Computed values

| Formula | System | Method | Remark | Result |
|---|---|---|---|---|
| the reaction CHCHC* → CHC* + CH* on Mo(321) | - | RPBE//rev-vdW-DF2 | not checked against measurements | Δ_rE for separately adsorbed species -0.14 eV |
| loss of one CH3CH(CH2)CH3 ligand from Al(CH3CH(CH2)CH3)2(Me-amd)* to give Al(CH3CH(CH2)CH3)(Me-amd)* + CH3CH(CH2)CH3* on CoAl(110) (Al/Co-terminated) | Me-amd: N,N'-dimethylacetamidinate | RPBE//rev-vdW-DF2 | this method puts whole depositions too far uphill; the program warned about an electronic state | Δ_rE for separately adsorbed species -1.04 eV |
| AlI4(ads) → AlI3(ads) + I(ads) on Al-terminated Al3Ta(110) | - | RPBE//rev-vdW-DF2 | this method puts whole depositions too far uphill; a bond is so stretched that an adsorbate may be little more than its pieces | Δ_rE for separately adsorbed species -0.94 eV |
| reaction CH* → C* + H* on Al-terminated θ-CuAl2(001) | - | r²SCAN+rVV10//rev-vdW-DF2 | not checked against measurements | Δ_rE for separately adsorbed species 1.32 eV |
| elementary step SiH* → H* + Si* on the Si-terminated Mo3Si(110) slab | - | optB88-vdW//rev-vdW-DF2 | not checked against measurements | Δ_rE for separately adsorbed species 0.14 eV |
| reaction TiCpCl* → Ti(Cp)* + Cl* on Al-terminated γ-TiAl(110) | - | optB88-vdW//rev-vdW-DF2 | this method puts whole depositions too far uphill | Δ_rE for separately adsorbed species 0.22 eV |
| bare Si0.5Ge0.5(100), with buckled dimers (p(2×2)) | reaction GeH4 → GeH3* + H*, 1.22 nm² cell | r²SCAN+rVV10 | not checked against measurements; one random arrangement of the alloy | ΔE_r for forming the adsorbed products from the non-interacting reactants -1.81 eV |
| clean Ge(100)-p(2×2) with buckled dimers | reaction SiH2Cl2 → SiH2Cl* + Cl*, surface cell area 1.28 nm² | HSE06-D3(BJ)//r²SCAN+rVV10 | not checked against measurements | ΔE_r for forming the adsorbed products from the non-interacting reactants -1.53 eV |
| hydroxylated monoclinic ZrO2(-111), with 4.5 bridging OH per nm² | reaction O-H* + InMe3 → O-InMe2* + CH4 (first ligand exchange), 1.33 nm² cell | HSE06-D3(BJ)//r²SCAN+rVV10 | not checked against measurements | energy of reaction ΔE_r (reactants and products both separated) -2.22 eV; reaction energy from isolated reactants to adsorbed products (before desorption) -2.44 eV; energy of desorption of the volatile reaction product 0.22 eV |
| AlCl* + H* -> Al* + HCl* on RhAl(110) (Al/Rh termination) | - | r²SCAN+rVV10//rev-vdW-DF2 | this method puts whole depositions too far uphill | Δ_rE for separately adsorbed species 2.58 eV |
| H-transfer step from adsorbed CH2CHCHCH to the Rh(111) surface, CH2CHCHCH* → CH2CHCHC* + H* | - | rev-vdW-DF2 | not checked against measurements | Δ_rE for separately adsorbed species -0.17 eV |
| amorphous Si3N4 with 4.3 NH2 and 4.3 NH per nm², carrying the product of N-H* + Ru(EtCp)2 → N-Ru(EtCp)* + EtCpH | reaction Ru(EtCp)* + H2 → RuH* + EtCpH, surface cell area 1.16 nm² | HSE06-D3(BJ)//r²SCAN+rVV10 | not checked against measurements; a structure isn't fully relaxed; its edge-sharing tetrahedra may be unusually reactive; one patch of a glass that a learned potential made; the precursor's own reaction is doubtful; the slab has a lower form | ΔE_r for forming the adsorbed products from the non-interacting reactants 0.67 eV; ΔE_des (gaseous product) 2.42 eV |
| reaction Al(CH3)* → Al* + CH3* on Al/Ni-terminated NiAl(110) precovered with 12.8 Al per nm² | supercell area of 0.94 nm² | rev-vdW-DF2 | this method puts whole depositions too far uphill; the surface itself rearranges | Δ_rE for separately adsorbed species 0.32 eV |
| the reaction CHOH* → HCO* + H* on Ru(10-15) | - | optB88-vdW//rev-vdW-DF2 | not checked against measurements | Δ_rE for separately adsorbed species -0.75 eV |
| N-transfer step from adsorbed CH3C(O)2N to the Cu(111) surface, CH3C(O)2N* → CH3C(O)O* + N* | - | RPBE//rev-vdW-DF2 | not checked against measurements | Δ_rE for separately adsorbed species -1.29 eV |
| SiClN(CH3)2* → SiN(CH3)2* + Cl* on the Mo/Si-terminated (110) surface of tetragonal MoSi2 | - | optB88-vdW//rev-vdW-DF2 | not checked against measurements | Δ_rE for separately adsorbed species -0.08 eV |